| compound | symmetry | functional | bulk modulus [GPa] |
|---|---|---|---|
| Ta3MnS8 | R-3m | rVV10 | 41 |
| BaMgAu2Ga | I-4m2 | PBEsol | 61 |
| InAl3AsSb3 | R3m | LDA | 57 |
| Pd7Te | Fm-3m | PET-MAD-S 1.6 (machine-learned potential) | 158 |